Calculated properties

gaseous ReO2Br, name: bromodioxorhenium by ωB97M-V//ωB97X-D3(BJ) (remark: not checked against measurements) → vertical ionization energy 9.90 eV, adiabatic ionization energy 9.75 eV, vertical electron affinity 2.35 eV, adiabatic electron affinity 2.59 eV
SiI3N(CH3)2 adspecies on the Si termination of C54 TiSi2(111) by rev-vdW-DF2 → shortest bond from adsorbate I to surface Ti 3.13 Å, C-N bond length within the adsorbate 1.47 Å, N-Si bond length within the adsorbate 1.73 Å, longest Si-I bond length within the adsorbate 2.52 Å
pristine NiSi(010) in the Pnma setting with b as the smallest lattice parameter, P atom (bonded to 3 H, and to Ni of the surface) of intact adsorbed PH3, adsorbate coverage of 0.89 per nm² by RPBE ΔSCF on r2SCAN+rVV10 geometries (remark: its lab check passed, but had no case like this; the thin slab distorts; the surface is metastable, as it has a lower form; at best metastable, as a reacted form is lower) → core-level P 2p3/2 binding energy (from the Fermi level, calibrated to one measured line) 130.83 eV
Al(CH3)2I/Al3Ta(110) (Al-terminated) by rev-vdW-DF2 (remark: some starts fell apart, so it may be short-lived) → shortest bond from adsorbate Al to surface Al 2.69 Å, shortest bond from adsorbate Al to surface Ta 2.78 Å, shortest bond from adsorbate C to surface Al 2.14 Å, shortest bond from adsorbate I to surface Al 2.79 Å, longest Al-C bond length within the adsorbate 2.32 Å, Al-I bond length within the adsorbate 2.80 Å
a-InGaZnO4 (low density, 5.24 g/cc), O atom (bonded to 1 In, 1 Ga and 1 Zn at 1.84 to 2.09 Å), pristine structure from quench run 7 by LAK on r2SCAN geometries (remark: such values missed their lab check; a learned potential made the glass) → quadrupole coupling C_Q of ¹⁷O 5.36 MHz
O-vacancy defect near the interface of an amorphous SiO2 film on amorphous InGaZnO4 (model #2), site with 2 In and 1 Zn neighbors in amorphous InGaZnO4, 1.3 Å away from interface 2 by hybrid DFT (HSE06) (remark: one site in one model) → net spin moment (charge state +2) 0.00 μB, shortest distance across the vacancy, Zn-In (charge state +2) 3.60 Å
an O vacancy in a stack of amorphous SiO2 between TiN(001) electrodes with 1.7 more O per nm², 3.8 Å from the electrode's outer plane at interface 2, in the amorphous SiO2, at a site bonded to 2 Si, 8.6×10¹³ per cm² by LAK (remark: one site in one model; only its sign was checked against measurements) → shift of the electron barrier (positive if the effective work function rises) -0.09 eV
amorphous InGaO_x (In/Ga = 1/2), Ga atom (bonded to 4 O; 3.51 Å from the defect) at interstitial H (charge +1; as a hydroxyl; nearest metals Ga at 2.4 Å, In at 2.5 Å, Ga at 2.6 Å, In at 2.7 Å and Ga at 2.8 Å) by DFT (r2SCAN) (remark: such values missed their lab check; a learned potential made the glass) → quadrupole coupling C_Q of ⁷¹Ga -20.7 MHz, field-gradient asymmetry η 0.79